Simulation summary

orthorhombic Mo2IrCo5 (Amm2) was studied in MS-PBEl, where its density of states within about 0.2 eV of the Fermi level equals 0.589 states/eV per atom, its spin polarisation near the Fermi level equals 20.32 % and its largest spin moment on one atom equals 1.073 μB.
Within r2SCAN meta-GGA, monoclinic Rh2CuAl (P2/m) (on the lattice of Ni2CuAl) is found to have a mean distance to the nearest neighbour of 2.474 Å and a mean distance from the Rh site to its 12 nearest neighbours of 2.530 Å.